DFT results

At the HSE06 on r²SCAN geometries level, an O atom (bonded to 2 In and 1 Ga at 1.80 to 2.32 Å) in amorphous In-Ga oxide (In:Ga = 2:1) (defect-free, quenched sample 3) (remark: such values missed their lab check; a learned potential made the glass) shows an oxygen-17 quadrupolar coupling C_Q of 4.78 MHz.
According to HSE06 on r²SCAN geometries, an O atom (bonded to 4 In at 2.07 to 2.22 Å) in amorphous In-Zn oxide (In:Zn = 5:1) (defect-free, quenched sample 7) (remark: such values missed their lab check; a learned potential made the glass; the sign means little, as η is near 1) has an oxygen-17 quadrupolar coupling C_Q of -2.59 MHz.
According to HSE06 on r²SCAN geometries, an O atom (bonded to 2 In and 1 Zn at 1.92 to 2.08 Å) in amorphous mixed oxide of indium, gallium and zinc in the atomic proportions 3:2:1 (pristine structure from quench run 7) (remark: such values missed their lab check; a learned potential made the glass) has an oxygen-17 quadrupolar coupling C_Q of 6.90 MHz.
At the HSE06 on r²SCAN geometries level, an O atom (bonded to 1 In and 3 Zn; 2.40 Å from the defect) at an O vacancy (charge 0; the missing O was bonded to 2 In and 2 Zn; nearest metals Zn at 1.5 Å, Zn at 1.6 Å, In at 2.3 Å, In at 2.6 Å and Zn at 2.9 Å) in amorphous In-Zn-O with In:Zn = 1:2 (remark: such values missed their lab check; a learned potential made the glass) shows an oxygen-17 quadrupolar coupling C_Q of 1.84 MHz.
According to r2SCAN, an O atom (bonded to 2 In, 1 Ga and 1 Zn at 1.95 to 2.24 Å) in amorphous In-Ga-Zn oxide (In:Ga:Zn = 1:2:1) (defect-free, quenched sample 7) (remark: such values missed their lab check; a learned potential made the glass) has an oxygen-17 quadrupolar coupling C_Q of -1.07 MHz and an EFG asymmetry parameter η of 0.80.
At the LAK on r²SCAN geometries level, an O atom (bonded to 1 In and 2 Ga; 2.63 Å from the defect) at an O vacancy (charge 0; the missing O was bonded to 1 In and 3 Ga; nearest metals Ga at 1.5 Å, Ga at 2.0 Å, Ga at 2.4 Å, In at 2.5 Å and Ga at 3.2 Å) in amorphous mixed oxide of indium, gallium and zinc in the atomic proportions 1:4:1 (remark: such values missed their lab check; a learned potential made the glass) shows an oxygen-17 quadrupolar coupling C_Q of 5.10 MHz.
According to HSE06 on r²SCAN geometries, an O atom (bonded to 2 In and 1 Ga; 3.96 Å from the defect) at an O vacancy (charge +2; the missing O was bonded to 2 In and 1 Ga; nearest metals In at 1.6 Å, Ga at 2.6 Å, In at 2.6 Å, Ga at 3.1 Å and Ga at 3.6 Å) in amorphous In-Ga oxide (In:Ga = 1:2) (remark: such values missed their lab check; a learned potential made the glass; includes a lasting rearrangement of the glass) has an oxygen-17 quadrupolar coupling C_Q of 4.42 MHz.
According to HSE06 on r²SCAN geometries, an O atom (bonded to 3 Ga; 2.75 Å from the defect) at an O vacancy (charge 0; the missing O was bonded to 2 In and 1 Ga; nearest metals In at 1.5 Å, Ga at 1.7 Å, Zn at 2.5 Å, In at 2.7 Å and Ga at 3.0 Å) in a-InGaZnO₄ (low density, 4.75 g/cc) (remark: such values missed their lab check; a learned potential made the glass; includes a lasting rearrangement of the glass) has an oxygen-17 quadrupolar coupling C_Q of 5.57 MHz.
At the HSE06 on r²SCAN geometries level, an O atom (bonded to 4 In; 2.86 Å from the defect) at interstitial H (charge -1; as H on metal; nearest metals In at 1.8 Å, In at 2.1 Å, In at 2.8 Å, In at 2.9 Å and In at 3.5 Å) in amorphous In-Ga-O with In:Ga = 3:1 (remark: such values missed their lab check; a learned potential made the glass; usually not the lowest form at this charge) shows an oxygen-17 quadrupolar coupling C_Q of 1.96 MHz.
According to LAK on r²SCAN geometries, an O atom (bonded to 3 Ga; 3.68 Å from the defect) at interstitial H (charge +1; as a hydroxyl; nearest metals Ga at 2.4 Å, Zn at 2.7 Å, Ga at 2.8 Å, Zn at 2.8 Å and Ga at 3.4 Å) in amorphous Ga-Zn-O with Ga:Zn = 1:1 (remark: such values missed their lab check; a learned potential made the glass) has an oxygen-17 quadrupolar coupling C_Q of 5.00 MHz.
According to r2SCAN, an O atom (bonded to 2 Ga and 1 Zn; 2.20 Å from the defect) at an O vacancy holding one H (charge +1; as H on metal; the missing O was bonded to 2 Ga and 1 Zn; nearest metals Ga at 1.9 Å, Zn at 2.0 Å, Ga at 2.5 Å, Ga at 2.5 Å and Zn at 3.5 Å) in amorphous Ga-Zn-O with Ga:Zn = 2:1 (remark: such values missed their lab check; a learned potential made the glass; includes a lasting rearrangement of the glass) has an oxygen-17 quadrupolar coupling C_Q of 4.78 MHz and an EFG asymmetry parameter η of 0.45.
According to HSE06 on r²SCAN geometries, an O atom (bonded to 2 In and 2 Zn; to 1 In and 2 Zn without the defect; 2.61 Å from the defect) at an O vacancy with one H 3.7 Å away (charge +1; as H on metal; the missing O was bonded to 3 In and 1 Zn; the metals nearest to the vacant site are Zn at 1.6 Å, In at 2.1 Å, In at 2.6 Å, Zn at 3.0 Å and In at 3.0 Å) in amorphous mixed oxide of indium, gallium and zinc in the atomic proportions 5:1:3 (remark: such values missed their lab check; a learned potential made the glass) has an oxygen-17 quadrupolar coupling C_Q of -2.30 MHz.
According to LAK on r²SCAN geometries, an O atom (bonded to 1 In, 1 Ga and 2 Zn; 2.36 Å from the defect) at an O vacancy holding two H (charge +2; as one H on metal and a hydroxyl; the missing O was bonded to 3 In and 1 Zn; nearest metals In at 2.1 Å, In at 2.1 Å, Zn at 2.5 Å, In at 2.6 Å and Zn at 3.2 Å) in amorphous mixed oxide of indium, gallium and zinc in the atomic proportions 2:1:3 (remark: such values missed their lab check; a learned potential made the glass) has an oxygen-17 quadrupolar coupling C_Q of 2.17 MHz.
At the HSE06 on r²SCAN geometries level, an O atom (bonded to 3 In and 1 Ga at 1.87 to 2.39 Å) in amorphous mixed oxide of indium, gallium and zinc in the atomic proportions 5:1:6 (pristine structure from quench run 7) (remark: such values missed their lab check; a learned potential made the glass) shows an oxygen-17 quadrupolar coupling C_Q of 2.89 MHz.
According to LAK on r²SCAN geometries, an O atom (bonded to 2 In and 1 Ga; 3.14 Å from the defect) at an O vacancy with one H 3.7 Å away (charge -1; as H on metal; the missing O was bonded to 1 In, 1 Ga and 2 Zn; the metals nearest to the vacant site are Zn at 1.6 Å, In at 2.0 Å, In at 2.2 Å, Zn at 2.3 Å and Ga at 3.0 Å) in amorphous In-Ga-Zn oxide (In:Ga:Zn = 4:2:3) (remark: such values missed their lab check; a learned potential made the glass; it may ionize in a larger cell; metals trap two of the electrons, and in HSE06 such forms are almost never as stable as charge +1) has an oxygen-17 quadrupolar coupling C_Q of 5.37 MHz.
At the HSE06 on r²SCAN geometries level, an O atom (bonded to 3 Ga; 2.47 Å from the defect) at an O vacancy holding one H (charge -1; as H on metal; the missing O was bonded to 1 Ga and 2 Zn; nearest metals Zn at 1.3 Å, Zn at 2.0 Å, Ga at 2.7 Å, Ga at 3.2 Å and Ga at 3.4 Å) in amorphous Ga-Zn oxide (Ga:Zn = 1:2) (remark: such values missed their lab check; a learned potential made the glass; metals trap two of the electrons, and in HSE06 such forms are almost never as stable as charge +1) shows an oxygen-17 quadrupolar coupling C_Q of 6.66 MHz.